crystal	space group	system	theory	remark	lowest ω_opt(Γ) (< 0 if imaginary) [cm-1]
Ca4Sc2Mn2O11	P4/mmm	-	PET-OMat-S (machine-learned potential)	not the ground state	-232.3
CaZrB4C4	P4/m	-	MACE-MPA-0 (machine-learned potential)	-	127.2
SnWO5	Pm	-	PET-OMat-S (machine-learned potential)	-	52.28
Al2PN	P-4m2	-	r²SCAN	-	226.5
ordered SrHf0.5Zr0.5O3	Fm-3m	-	MACE-MPA-0 (machine-learned potential)	-	-171.4
Ni8CN	P4/mmm	-	MACE-MPA-0 (machine-learned potential)	-	68.89
BiSbSe3	R3m	biaxially strained by -0.5% in the (0001) plane	PBE+D3(BJ)	-	48.65
CoNiSi4	P4/mmm	-2% strain applied along the [001] axis	GFN1-xTB (tight binding)	-	-55.76